formula & symmetry & system & theory & remark & result \\
\hline
Ge(110):F (1 F per top Ge) & - & etch step (*Ge)(*GeF)2GeF + H2O(g) → (*Ge)(*GeF)2Ge(OH) + HF(g) (H2O replacing F), supercell cross-section 1.36 nm² & rev-vdW-DF2//r2SCAN+rVV10 & not checked against measurements & pre-reaction adsorption energy (negative = favorable) -0.54 eV; energy of the separated products relative to the separated reactants 0.01 eV; reaction energy from separated reactants to adsorbed products -0.20 eV; E$_{des}$ of the gaseous product 0.20 eV \\
amorphous indium-gallium oxide (1:2 In:Ga) & - & O atom (bonded to 3 Ga; 2.39 Å from the defect) at interstitial H (charge -1; as H on metal; nearest metals Ga at 1.6 Å, Ga at 2.2 Å, Ga at 2.6 Å, In at 2.8 Å and Ga at 3.1 Å) & HSE06 on r2SCAN geometries & such values missed their lab check; a learned potential made the glass; usually not the lowest form at this charge & oxygen-17 quadrupolar coupling C_Q 5.02 MHz \\
Ru$_2$Al$_3$ & I4/mmm & vacancy-mediated sodium diffusion, occupying the Ru lattice site, associated with a missing Ru atom & PBEsol on r2SCAN geometries & not checked against measurements; an upper bound; activation energies built on it missed their lab check & activation energy for migration within the (001) plane 3.42 eV; upper limit on the migration energy for diffusion in all three dimensions 6.72 eV; peak energy of the highest impurity–vacancy exchange step, measured from the most strongly bound impurity–vacancy pair 1.67 eV \\
cobalt & P6$_3$/mmc & stretched equally in all directions within (10$\bar{1}$0), thickness unconstrained & PBEsol & past the first instability in PBEsol & d(Co–Co) of the most stretched bond at a biaxial strain of 8% 2.654 Å; d(Co–Co) of the most stretched bond at a biaxial strain of 10% 2.703 Å; d(Co–Co) of the most stretched bond at a biaxial strain of 11.4% 2.738 Å; d(Co–Co) of the most stretched bond at a biaxial strain of 12% 2.752 Å; d(Co–Co) of the most stretched bond at a biaxial strain of 13% 2.777 Å; d(Co–Co) of the most stretched bond at a biaxial strain of 14% 2.801 Å \\